DFT results

* tetragonal Ti6RuFe in I4/mmm: PBEsol elastic constant C33 216.8 GPa, elastic constant C44 68.49 GPa, Poisson's ratio (Hill average) 0.306, longitudinal speed of sound in a polycrystal 6.249 km/s, transverse speed of sound in a polycrystal 3.307 km/s, elastic Debye temperature 447.2 K
* Ti5O9 in P-1: PBEsol density of states within about 0.4 eV of the Fermi level 0.528 states/eV per atom, spin polarisation near the Fermi level 19.55 %, largest spin moment on one atom 0.309 μB
* WRh2Co in Amm2: HSE06 density of states within about 0.4 eV of the Fermi level 0.369 states/eV per atom, spin polarisation near the Fermi level 12.97 %, largest spin moment on one atom 2.034 μB
* trigonal SrPtTeO6 in P312: r²SCAN formation energy -1.57 eV/atom
* SnGe6 in P-1, Al substituting for Sn, 1 in 4: PBEsol lattice constant a 4.047 Å, lattice constant b 9.182 Å, lattice constant c 10.02 Å, mean distance from the doped site to its 4 nearest neighbours 2.511 Å, change in volume per atom -1.689 %
* hexagonal La5ZnPb3 in P6_3/mcm: SG4 density of states within about 0.4 eV of the Fermi level 1.137 states/eV per atom
* KZnSb in P63/mmc, (11-20) surface, 9.0 Å film: PET-OMat-S (machine-learned potential) surface energy 0.34 J/m2
* cubic In6Ga2PtO8 in Fm-3m: LDA volume 14.3 Å³/atom
* trigonal CdZn3Se3Te(11-20) surface in P3m1, 10.3-Å-thick slab: LDA ionization energy 5.38 eV
* tetragonal SrRhPdP2(100) surface in I-4m2, 4.1-Å-thick slab: PBEsol density of states within about 0.2 eV of the Fermi level 0.636 states/eV per atom
* Ba2Zn4AlSn3 in P-4m2: optB88-vdW (remark: doubtful) density of states within about 0.4 eV of the Fermi level 0.288 states/eV per atom
* rhombohedral PtNi2Si3 in R3m, Bi substitutional on Si (Bi_Si) (site 1 of 3), substitution level 1/12: r²SCAN+SOC substitution energy 1.82 eV
* trigonal Ba2MgSn6(10-10) surface in P-3m1, 18.0-Å-thick slab: PET-MAD-S 1.6 (machine-learned potential) surface energy 0.38 J/m2
* tetragonal Sr5CaZn4(101) surface in P4/mmm, 11.3-Å-thick slab: PBEsol work function 3.02 eV
* PbPdO2 in Imma, neutral O vacancy, 32-atom cell, from the pure elements: HSE06 (remark: doubtful: it includes the strain energy of another functional's geometry) formation energy 2.84 eV
* tetragonal WCrCo2 in P4/mmm, Ta substitutional on W (Ta_W), substitution level 1/8: r²SCAN substitution energy -0.38 eV